Simulation summary

Formula	Symmetry	System	Theory	Remark	Computed band gap [eV]	experiment
SnZnGePAs	P1, triclinic	+2% biaxial strain in the (001) plane	DFT-HSE06	-	0.48	-
MgRbCsI4	I4mm, tetragonal	-	B1WC	-	3.67	-
Hf5Se4	I4/m, tetragonal	on the lattice of Hf5Te4	r²SCAN+SOC	-	0.00	-
SnSTe	I212121, orthorhombic	-	DFT (LDA)	doubtful: it relaxed to a cell whose proportions differ from the given one's by over 8%	0.13	-
InPd3	Pm-3m, cubic	+3.6% biaxial strain in the (110) plane, other dimensions held	DFT-HSE06	-	0.00	-
phi-AgIn2	I4/mcm	-0.75% uniaxial strain along [001]	DFT-HSE06	-	0.00	unstrained AgIn2 (C16, I4/mcm): band gap 0 eV (a metal, no gap)
NbMg2O3	C2/m, monoclinic	-	LAK	doubtful: a missing or small moment may come from starting with too little spin, or none	0.00	-
AgRbCsAs	P21/m, monoclinic	on the lattice of CsRbAgSb	DFT-HSE06	-	1.17	-
Ru2NiSnSi2	P4/mmm	on the lattice of Ru2NiGeSi2	rMS-RPBEl	-	0.00	-
Co2Mn2TiZr	P-4m2, tetragonal	-	DFT-r2SCAN	doubtful	0.00	-
GdI3O9	P21/c	-	DFT-HSE06	-	5.25	-
C10H6S2	P-1, triclinic	-	r²SCAN+D3(BJ)	-	2.53	-
Sn4CoMn3	P4/mmm, tetragonal	-	MS0	-	0.00	-
Sn2AgLaMg	I-4m2, tetragonal	-	optB88-vdW	-	0.00	-
Pd4Te3SeBr8	Cm	-	DFT (LDA)	-	0.42	-
Cu2VSc8	C2/m, monoclinic	-	DFT-PBEsol	-	0.00	-
AlAuPd2	P4/mmm, tetragonal	-	AM05	-	0.00	-
Al4P2AsSb	P3m1	-	B3PW91	-	1.52	-
VCoGe2	P4/nmm	-	PBEsol+DMFT	-	0.00	-
CO2	Pbcn, orthorhombic	at 2 GPa	DD-RSH-CAM	-	12.17	-
C11H13ClN2O	P-1, triclinic	+1.5% uniaxial strain along [100]	HSE06+D3	-	4.19	-
Bi2ScBa3O9	P-3m1, trigonal	-	AM05	-	0.00	-
YNaSSe	R3m, rhombohedral	+1.5% shear strain between [0001] and [1-100]	DFT-r2SCAN	-	2.37	-
Al4NiPt2Ir	Cmmm, orthorhombic	-	DFT-PBEsol	-	0.00	-
Ir2Nb3Zr3	Pmm2, orthorhombic	+2.25% shear strain between [100] and [001]	DFT-HSE06	-	0.00	-
Zn4SrGe3	P4/mmm, tetragonal	-	DFT-HSE06	-	0.00	-
Cd3Hg2Se4Te	Imm2, orthorhombic	+2% biaxial strain in the (100) plane, other dimensions held	HSE12	-	0.79	-
In2PSb	P-4m2, tetragonal	at 1.5 GPa	r²SCAN+SOC	-	0.00	-
HgPd2Sc3	P4/mmm, tetragonal	-	HSE12s	-	0.00	-
C12H16NiO2Se8	P-1	on the lattice of C12H16NiO2S8	r²SCAN+D3(BJ)	-	0.40	-
SrC2	C2/m, monoclinic	-	DFT-r2SCAN	-	2.76	-
cubic KCdF3	Pm-3m	-	DD-r²SCANH	-	8.10	-